## Ga2SbNAs2 (P3m1), on the lattice of Ga2AlNAs2
vdW-DF2 results
theoretical E_gap: 0.00 eV

## C2H8FN4O4P (Cc), -2.4% uniaxial strain along [001]
DD-r2SCANH results
theoretical E_gap: 9.26 eV

## CuGe2SSe2 (P3m1)
hybrid DFT (HSE06) results
theoretical E_gap: 0.00 eV

## Mo6WTa2 (C2/m), ε_[001] = +2%, uniaxial
hybrid DFT (HSE06) results
theoretical E_gap: 0.00 eV

## Fe5SbAs3 (Imm2), under +6.75% shear between [001] and [100]
hybrid DFT (HSE06) results
theoretical E_gap: 0.00 eV

## Ge2Bi2Se5, atomically thin sheet
HSE12s results
theoretical E_gap: 1.04 eV

## AcInOS2 (P4/nmm)
hybrid DFT (HSE06) results
theoretical E_gap: 2.53 eV

## Ga2Ca3O6 (I4/mmm), ε_[100] = -1%, uniaxial
GW (G₀W₀@PBE) results
theoretical E_gap: 3.10 eV

## antimony phosphide (C2/m), at 2 GPa
TM results
theoretical E_gap: 0.00 eV

## MoC (P63/mmc), on the lattice of MoN
hybrid DFT (HSE06) results
theoretical E_gap: 0.00 eV
measured: unstrained MoC (NaCl type, Fm-3m): band gap 0 eV (a metal, no gap)

## GeRhF6 (R-3)
DFT (r2SCAN) results
theoretical E_gap: 0.00 eV

## NbTaIn2O8 (P2)
DFT (LDA) results
theoretical E_gap: 3.28 eV

## Cu3ZnMg2Sr2Si4 (Cm)
WC results
theoretical E_gap: 0.00 eV

## Zn4As (Pm-3m)
hybrid DFT (HSE06) results
theoretical E_gap: 0.00 eV

## C2N2 (Pbca), at 0.5 GPa
RS-DDH results
theoretical E_gap: 8.30 eV

## Ru2BaSiP (I4mm), ε_[001] = -1%, uniaxial
hybrid DFT (HSE06) results
theoretical E_gap: 0.00 eV

## WCoNi2Al4 (P4/mmm)
DFT (r2SCAN) results
theoretical E_gap: 0.00 eV

## ScNdSb (I4/mmm)
hybrid DFT (HSE06) results
theoretical E_gap: 0.00 eV

## FeRbF6 (R-3m), keeping the RbRuF6 lattice
hybrid DFT (HSE06) results
theoretical E_gap: 3.66 eV

## CaTeF6 (Immm), keeping the SrTeF6 lattice
HSE12 results
theoretical E_gap: 6.05 eV

## GaInK2Te4 (C2)
DFT (r2SCAN) results
theoretical E_gap: 1.86 eV

## TiPbGeO5 (C2/c)
TPSSh results
theoretical E_gap: 2.79 eV

## Pt9FeV2 (P4/mmm)
BLYP results
theoretical E_gap: 0.00 eV

## BaCuAsF (P4/nmm)
DFT (r2SCAN) results
theoretical E_gap: 0.00 eV

## Sn3Ag2Au2 (Amm2), keeping the Ni2Ag2Sn3 lattice
hybrid DFT (HSE06) results
theoretical E_gap: 0.00 eV

## CdAs2 (I4122), +2% biaxial strain in the (110) plane
hybrid DFT (HSE06) results
theoretical E_gap: 0.77 eV
measured: unstrained CdAs2 (tetragonal, I4122): band gap 1.0 eV

## HfPtVS6 (P312)
PBEsol+DMFT results
theoretical E_gap: 0.00 eV

## Hg2MgS3 (Cc)
DD-PBE0 results
theoretical E_gap: 1.46 eV

## Se2S (P21), at 2 GPa
r2SCAN+D3(BJ) results
theoretical E_gap: 1.50 eV

## C16H4F6P2S2 (P-1)
HSE06+D3(BJ) results
theoretical E_gap: 2.14 eV

## MgCd2Te3 (Cc), +1% uniaxial strain along [010], other dimensions held
DFT-PBEsol results
theoretical E_gap: 1.18 eV

## Pb5Pt2 (R-3m)
DFT-PBEsol results
theoretical E_gap: 0.00 eV